Calculated properties

bare Cu(111), reaction [C5H7O2]* + Ru(chd)(CO)3 → [C5H7O2]Ru(chd)(CO)2* + CO (Ru(chd)(CO)3 = tricarbonyl(1,3-cyclohexadiene)ruthenium) at a full inhibitor layer of acetylacetone (enol) (bound by Hacac → C5H7O2* + ½ H2; 2.7 per nm²), less one molecule per cell,, 1.48 nm² cell, gas at 10 Pa
functional: transition-state theory on r2SCAN+rVV10
remark: not checked against measurements; from a constrained structure, not a true saddle; with estimated vibrations
log10 of the net rate per site in s⁻¹, ignoring competing reactions (150 °C): -11.0
log10 of the net rate per site in s⁻¹, ignoring competing reactions (250 °C): -6.9
log10 of the net rate per site in s⁻¹, ignoring competing reactions (350 °C): -5.6